Crystal	Space group	System	Functional	Remark	A$_{iso}$(⁶⁹Ga) [MHz]	Axial hyperfine coupling constant b of ⁶⁹Ga (with A∥ = a + 2b) [MHz]
wurtzite GaN	P6$_3$mc	Mn at the Ga position complexed with the N vacancy, charge 0, spin 5/2, about Cs symmetry, nucleus: Ga with 4 N at 1.91 to 1.95 Å, 3.16 Å from the atom with the most spin	DD-PBE0 on HSE06 geometries	the isotropic part lacks core polarization	10.8	0.68